Q: What does PET-MAD-S 1.6 (machine-learned potential) give for CaPbMo$_{2}$O$_{8}$ (I-4)?
A: The bulk modulus is 76 GPa.

Task: estimate the rev-vdW-DF2 result for K$_{2}$GeBr$_{4}$ (C2/m).
Answer: bulk modulus 20 GPa

Q: What does DFT-HSE06 give for In$_{4}$HgSeTe$_{2}$ (P2/m)?
A: The bulk modulus is 39 GPa.

Q: What does SOGGA give for CaMgH$_{2}$N$_{2}$ (Pnnm)?
A: The bulk modulus is 97 GPa.

Task: estimate the DFT-PBEsol result for ZrTa$_{5}$ (Cmmm).
Answer: bulk modulus 180 GPa

Task: estimate the DFT-PBEsol result for Na$_{4}$GaBr$_{5}$ (I4/m).
Answer: bulk modulus 22 GPa

Task: estimate the PET-OMat-S (machine-learned potential) result for HgZn$_{3}$SeTe$_{2}$S (Pm).
Answer: bulk modulus 46 GPa

Task: estimate the DFT-HSE06 result for SrCoSi (P4/nmm).
Answer: bulk modulus 42 GPa